Crystal, Case, Functional, Remark, Result
amorphous indium gallium zinc oxide with an atomic ratio of In:Ga:Zn = 1:4:1, "O atom (bonded to 2 Ga and 1 Zn at 1.82 to 1.94 Å), defect-free, quenched sample 6", r²SCAN, such values missed their lab check; a learned potential made the glass, oxygen-17 quadrupolar coupling C_Q 5.51 MHz; η (EFG) 0.36
amorphous gallium-zinc oxide (1:2 Ga:Zn), "O atom (bonded to 3 Ga; 2.47 Å from the defect) at an O vacancy with one H 3.8 Å away (charge -1; as H on metal; the missing O was bonded to 2 Ga and 1 Zn; the metals nearest to the vacant site are Zn at 1.7 Å, Ga at 1.8 Å, Zn at 2.1 Å, Zn at 2.4 Å and Zn at 2.8 Å)", LAK on r2SCAN geometries, "such values missed their lab check; a learned potential made the glass; metals trap two of the electrons, and in HSE06 such forms are almost never as stable as charge +1", oxygen-17 quadrupolar coupling C_Q 5.88 MHz
amorphous gallium-zinc oxide (5:1 Ga:Zn), "O atom (bonded to 2 Ga and 1 Zn at 1.83 to 2.04 Å), defect-free, quenched sample 6", r²SCAN, such values missed their lab check; a learned potential made the glass, oxygen-17 quadrupolar coupling C_Q 5.77 MHz; η (EFG) 0.61
amorphous indium gallium zinc oxide with an atomic ratio of In:Ga:Zn = 2:3:1, "O atom (bonded to 2 In and 2 Ga; to 3 Ga without the defect; 2.54 Å from the defect) at interstitial H (charge -1; as a hydroxyl; nearest metals Ga at 2.3 Å, Zn at 2.5 Å, In at 2.6 Å, Ga at 3.1 Å and In at 3.1 Å)", LAK on r2SCAN geometries, "such values missed their lab check; a learned potential made the glass; metals trap two of the electrons, and in HSE06 such forms are almost never as stable as charge +1; includes a lasting rearrangement of the glass", oxygen-17 quadrupolar coupling C_Q 2.38 MHz
amorphous In-Ga-Zn oxide (In:Ga:Zn = 3:2:1), "O atom (bonded to 2 In and 2 Zn; 3.62 Å from the defect) at interstitial H (charge +1; as a hydroxyl; nearest metals In at 2.4 Å, In at 2.6 Å, Ga at 3.0 Å, In at 3.1 Å and In at 3.3 Å)", HSE06 on r2SCAN geometries, "such values missed their lab check; a learned potential made the glass; the sign means little, as η is near 1", oxygen-17 quadrupolar coupling C_Q -1.48 MHz
amorphous In-Ga-Zn oxide (In:Ga:Zn = 4:1:1), "O atom (bonded to 2 In and 1 Zn; 3.52 Å from the defect) at interstitial H (charge -1; as H on metal; nearest metals Ga at 1.6 Å, In at 2.0 Å, In at 3.1 Å, In at 3.3 Å and In at 3.4 Å)", LAK on r2SCAN geometries, such values missed their lab check; a learned potential made the glass; usually not the lowest form at this charge; includes a lasting rearrangement of the glass, oxygen-17 quadrupolar coupling C_Q 4.87 MHz
amorphous gallium-zinc oxide (1:1 Ga:Zn), "O atom (neighbours Ga at 1.82 Å (which has 4 O), Zn at 1.91 Å (4 O), Zn at 1.98 Å (4 O); 3.44 Å from the defect) at an O vacancy holding two H (charge 0; as two H on metals; the missing O was bonded to 2 Ga and 1 Zn; nearest metals Ga at 1.8 Å, Ga at 1.9 Å, Zn at 2.4 Å, Zn at 2.6 Å and Ga at 3.4 Å)", HSE06 on r2SCAN geometries, such values missed their lab check; a learned potential made the glass; includes a lasting rearrangement of the glass, oxygen-17 quadrupolar coupling C_Q 4.02 MHz; η (EFG) 0.78
amorphous indium-zinc oxide (2:1 In:Zn), "O atom (bonded to 4 In; 3.68 Å from the defect) at an O vacancy (charge 0; the missing O was bonded to 3 In; nearest metals In at 1.6 Å, In at 2.0 Å, In at 2.4 Å, Zn at 3.1 Å and In at 3.5 Å)", HSE06 on r2SCAN geometries, such values missed their lab check; a learned potential made the glass, oxygen-17 quadrupolar coupling C_Q -1.38 MHz
amorphous In-Ga-Zn oxide (In:Ga:Zn = 5:1:6), "O atom (bonded to 2 In and 1 Zn; 2.76 Å from the defect) at an O vacancy with one H 2.5 Å away (charge -1; as H on metal; the missing O was bonded to 3 In; the metals nearest to the vacant site are In at 1.9 Å, In at 2.2 Å, In at 2.4 Å, In at 2.5 Å and Ga at 3.6 Å)", LAK on r2SCAN geometries, "such values missed their lab check; a learned potential made the glass; it may ionize in a larger cell; metals trap two of the electrons, and in HSE06 such forms are almost never as stable as charge +1; includes a lasting rearrangement of the glass", oxygen-17 quadrupolar coupling C_Q 4.82 MHz
amorphous In-Ga-Zn oxide (In:Ga:Zn = 1:2:1), "O atom (bonded to 3 In; 3.09 Å from the defect) at interstitial H (charge -1; as a hydroxyl; nearest metals Zn at 2.3 Å, Ga at 2.6 Å, In at 2.7 Å, In at 2.7 Å and In at 2.8 Å)", HSE06 on r2SCAN geometries, "such values missed their lab check; a learned potential made the glass; metals trap two of the electrons, and in HSE06 such forms are almost never as stable as charge +1; includes a lasting rearrangement of the glass", oxygen-17 quadrupolar coupling C_Q 4.88 MHz
amorphous indium-gallium oxide (1:5 In:Ga), "O atom (bonded to 1 In and 2 Ga; 3.12 Å from the defect) (the higher in coupling of 2 such) at interstitial H (charge -1; as a hydroxyl; nearest metals Ga at 2.4 Å, In at 2.6 Å, Ga at 2.7 Å, Ga at 2.9 Å and Ga at 2.9 Å)", HSE06 on r2SCAN geometries, "such values missed their lab check; a learned potential made the glass; metals trap two of the electrons, and in HSE06 such forms are almost never as stable as charge +1", oxygen-17 quadrupolar coupling C_Q 6.00 MHz
amorphous indium-gallium oxide (1:2 In:Ga), "O atom (bonded to 3 Ga; 3.87 Å from the defect) at interstitial H (charge +1; as a hydroxyl; nearest metals Ga at 2.4 Å, Ga at 2.5 Å, In at 2.5 Å, Ga at 2.6 Å and In at 2.8 Å)", HSE06 on r2SCAN geometries, "such values missed their lab check; a learned potential made the glass; the sign means little, as η is near 1", oxygen-17 quadrupolar coupling C_Q -4.14 MHz